First-principles data

Calculations on brittle cleavage along a (111) sheet of V solutes occupying Rh lattice sites in Rh (No. 225) (4.0 V per nm² or 1 per 4 primitive cells of the plane, neutral cell, cut between atomic planes 2.19 Å apart) with r2SCAN+rVV10 on r2SCAN geometries (remark: not checked against measurements; r2SCAN probably overstates the clean faces' magnetism) yield a change in the work of rigid separation from the pure host value, per vanadium atom of 0.48 eV, an ideal cleavage strength (rigid separation, estimated at the opening where the r2SCAN stress peaks) of 38.1 GPa and a relative shift of the maximum traction from the pure-crystal value, estimated at the opening of maximum traction in r2SCAN of 2.9 %.